Task: estimate the MACE-MPA-0 (machine-learned potential) result for BaCa5O6 [C2/m].
Answer: lowest optical phonon at the zone centre (negative if imaginary) 104.1 cm⁻¹

Task: estimate the DFT-HSE06 result for ScTiPbN [P$\bar{3}$m1].
Answer: lowest optical phonon at the zone centre (negative if imaginary) 44.02 cm⁻¹

Q: What does GFN1-xTB (tight binding) give for MgPb$_3$Se$_2$Te$_2$ [R3m]?
A: The lowest optical phonon at the zone centre (negative if imaginary) is 48.08 cm⁻¹.

Q: What does PET-OMAD-S (machine-learned potential) give for Ti$_6$ScInN$_2$ [P4/mmm]?
A: The lowest optical phonon at the zone centre (negative if imaginary) is 134.8 cm⁻¹.

Q: What does optB88-vdW give for an atomically thin sheet of K$_2$O (potassium monoxide) (using the Tl$_2$O cell parameters)?
A: The lowest optical phonon at the zone centre (negative if imaginary) is 144.8 cm⁻¹.

Q: What does MACE-MPA-0+D3(BJ) (machine-learned potential) give for GaBr$_2$I [C2/m]?
A: The lowest optical phonon at the zone centre (negative if imaginary) is 47.56 cm⁻¹.

Task: estimate the DFT-PBEsol result for KCaHgSb [P$\bar{4}$3m].
Answer: lowest optical phonon at the zone centre (negative if imaginary) 29.62 cm⁻¹ and birefringence (extraordinary less ordinary index) 0.000

Q: What does DFT-r2SCAN give for InZnBi [Cm] (remark: doubtful: it relaxed to a cell whose proportions differ from the given one's by over 8%)?
A: The lowest optical phonon at the zone centre (negative if imaginary) is 21.06 cm⁻¹.

Task: estimate the SevenNet-l3i5 (machine-learned potential) result for Zr$_4$NbC$_5$ [I4/m].
Answer: lowest optical phonon at the zone centre (negative if imaginary) 123.6 cm⁻¹

Q: What does EAM (force field) give for TiNi$_2$Al$_5$ [P2/m]?
A: The lowest optical phonon at the zone centre (negative if imaginary) is 110.8 cm⁻¹.

Task: estimate the BEEF-vdW result for Sr$_2$AsCl [R$\bar{3}$m].
Answer: lowest optical phonon at the zone centre (negative if imaginary) 74.13 cm⁻¹

Q: What does PET-OMAD-S (machine-learned potential) give for Ca$_3$PSb [Pmmn]?
A: The lowest optical phonon at the zone centre (negative if imaginary) is 56.66 cm⁻¹.

Q: What does MACE-MPA-0 (machine-learned potential) give for InCuSc$_2$O$_4$ [P$\bar{6}$m2]?
A: The lowest optical phonon at the zone centre (negative if imaginary) is 36.17 cm⁻¹.

Q: What does PET-OMat-S (machine-learned potential) give for LaAuZnAs$_2$ [P3m1]?
A: The lowest optical phonon at the zone centre (negative if imaginary) is 48.30 cm⁻¹.

Task: estimate the MACE-MPA-0 (machine-learned potential) result for RhCu$_2$Al$_4$ [Cmmm].
Answer: lowest optical phonon at the zone centre (negative if imaginary) 84.27 cm⁻¹

Task: estimate the PET-MAD-S 1.6+D3(BJ) (machine-learned potential) result for C$_{20}$F$_{18}$N$_4$ [P$\bar{1}$].
Answer: lowest optical phonon at the zone centre (negative if imaginary) 32.87 cm⁻¹

Task: estimate the GFN1-xTB (tight binding) result for Mo3S4Se2 [Cm] (remark: doubtful: it relaxed to a cell whose proportions differ from the given one's by over 8%).
Answer: lowest optical phonon at the zone centre (negative if imaginary) 88.77 cm⁻¹

Q: What does DFT-PBEsol give for YCo$_2$NiGa$_4$ [R$\bar{3}$m]?
A: The lowest optical phonon at the zone centre (negative if imaginary) is 101.0 cm⁻¹.

Q: What does optPBE-vdW give for MgSc2GeO6 [P-6m2]?
A: The lowest optical phonon at the zone centre (negative if imaginary) is 12.70 cm⁻¹.

Task: estimate the SevenNet-0+D3(BJ) (machine-learned potential) result for MgSnZn$_2$O$_4$ [Imm2].
Answer: lowest optical phonon at the zone centre (negative if imaginary) -67.35 cm⁻¹

Q: What does MACE-MPA-0 (machine-learned potential) give for tetragonal Ca3NdPd4 [P4/mmm]?
A: The lowest optical phonon at the zone centre (negative if imaginary) is 39.64 cm⁻¹.

Task: estimate the r2SCAN+D3(BJ) result for C9H11NO3 [P1].
Answer: lowest optical phonon at the zone centre (negative if imaginary) 75.40 cm⁻¹

Task: estimate the PET-OMat-S (machine-learned potential) result for ScZrBi [P4/nmm].
Answer: lowest optical phonon at the zone centre (negative if imaginary) 58.05 cm⁻¹

Task: estimate the SevenNet-l3i5 (machine-learned potential) result for FeMg5Cd [Ama2] (remark: not the ground state).
Answer: lowest optical phonon at the zone centre (negative if imaginary) 44.39 cm⁻¹

Q: What does DFT-PBEsol give for rhombohedral Lu$_6$MoO$_{12}$ [R$\bar{3}$]?
A: The lowest optical phonon at the zone centre (negative if imaginary) is 77.88 cm⁻¹, the mean electronic relative permittivity is 5.246, the long-wavelength refractive index (mean over directions) is 2.290 and the birefringence (extraordinary less ordinary index) is -0.047.

Q: What does MEAM (force field) give for NiCu9 [Cm]?
A: The lowest optical phonon at the zone centre (negative if imaginary) is 96.71 cm⁻¹.

Task: estimate the PET-OMat-S (machine-learned potential) result for CsKZn2Bi2 [P-3m1].
Answer: lowest optical phonon at the zone centre (negative if imaginary) 25.26 cm⁻¹

Q: What does DFT-HSE06 give for LiIrGe2O6 [R3]?
A: The lowest optical phonon at the zone centre (negative if imaginary) is 189.1 cm⁻¹.

Task: estimate the DFT-r2SCAN result for Pu$_2$O$_2$S (plutonium(III) oxysulfide) [P$\bar{3}$m1] (+2.4% strain along [0001], no Poisson relaxation).
Answer: lowest optical phonon at the zone centre (negative if imaginary) 78.67 cm⁻¹

Task: estimate the DFT (LDA) result for Ga$_3$Se$_3$S [R$\bar{3}$m].
Answer: lowest optical phonon at the zone centre (negative if imaginary) 39.87 cm⁻¹

Q: What does SevenNet-0 (machine-learned potential) give for SrAg4Zn [P-6m2]?
A: The lowest optical phonon at the zone centre (negative if imaginary) is 46.20 cm⁻¹.

Task: estimate the DFT-PBEsol result for Mn$_4$C [Pm$\bar{3}$m] (remark: doubtful).
Answer: lowest optical phonon at the zone centre (negative if imaginary) 165.8 cm⁻¹